Relaxed structures from a DFT study of the gas-phase oxidative addition MoHCp(CO)2 + CH4 → MoH2(CH3)Cp(CO)2

They can include metastable forms and fragments. Learned potentials proposed many of the starting structures.

A free molecule (8 C, 10 H, 1 Mo and 2 O atoms, singlet), relaxed in ωB97X-D3(BJ):
21
pbc="F F F"
Mo 0.202 -0.498 -0.064
C 1.975 0.876 0.11
H 1.993 1.344 1.107
H 2.951 0.403 -0.064
H 1.855 1.668 -0.644
C -0.817 1.607 0.324
H -0.223 2.495 0.53
C -1.309 0.696 1.295
H -1.195 0.778 2.374
C -2.028 -0.321 0.594
H -2.553 -1.159 1.05
C -1.972 -0.035 -0.798
H -2.435 -0.62 -1.592
C -1.21 1.155 -0.967
H -0.983 1.642 -1.915
C 0.458 -1.871 -1.418
O 0.554 -2.667 -2.25
C 1.512 -1.314 1.177
O 2.258 -1.779 1.912
H 1.17 -0.467 -1.473
H -0.203 -1.934 0.711

An intermediate (8 C, 10 H, 1 Mo and 2 O atoms, singlet), relaxed in ωB97X-D3(BJ):
21
pbc="F F F"
Mo 0.216 -0.27 -0.342
C -1.07 1.695 -0.581
H -0.68 2.622 -0.997
C -1.629 0.608 -1.322
H -1.767 0.578 -2.402
C -2.034 -0.401 -0.394
H -2.555 -1.324 -0.64
C -1.709 0.067 0.923
H -1.919 -0.45 1.859
C -1.126 1.357 0.794
H -0.762 1.979 1.613
C 0.476 -2.128 0.307
O 0.593 -3.223 0.641
C 0.674 -1.164 -2
O 0.885 -1.662 -3.02
H 1.345 0.58 -1.304
C 2.19 0.231 1.382
H 2.817 1.13 1.341
H 2.154 -0.148 0.321
H 1.23 0.482 1.85
H 2.67 -0.56 1.971

An intermediate (8 C, 10 H, 1 Mo and 2 O atoms, singlet), relaxed in ωB97X-D3(BJ):
21
pbc="F F F"
Mo -0.466 0.213 -0.135
C 1.77 -0.656 -0.156
H 2.277 -1.055 0.725
C 0.973 -1.412 -1.053
H 0.794 -2.485 -1.009
C 0.48 -0.51 -2.046
H -0.124 -0.778 -2.912
C 0.992 0.798 -1.749
H 0.844 1.694 -2.349
C 1.798 0.699 -0.573
H 2.355 1.507 -0.1
C -2.163 -0.783 -0.276
O -3.13 -1.378 -0.47
C -1.064 2.026 0.363
O -1.37 3.12 0.554
H -1.529 0.882 -1.24
C -0.471 -0.38 2.475
H 0.477 -0.646 1.991
H -0.269 0.357 3.262
H -0.922 -1.291 2.888
H -1.248 0.078 1.81

A free molecule (8 C, 10 H, 1 Mo and 2 O atoms, singlet), relaxed in ωB97X-D3(BJ):
21
pbc="F F F"
Mo 0.482 -0.196 -0.125
C 1.107 1.652 0.996
H 0.575 1.699 1.961
H 0.85 2.55 0.416
H 2.182 1.702 1.214
C -1.574 0.921 0.121
H -1.643 1.891 0.607
C -1.352 0.702 -1.263
H -1.252 1.471 -2.026
C -1.298 -0.707 -1.478
H -1.166 -1.197 -2.442
C -1.482 -1.362 -0.219
H -1.539 -2.437 -0.054
C -1.645 -0.342 0.771
H -1.818 -0.5 1.835
C 1.186 -1.045 1.564
O 1.58 -1.507 2.531
C 1.421 -1.581 -1.218
O 1.961 -2.36 -1.859
H 1.252 0.809 -1.233
H 2.173 -0.164 -0.098
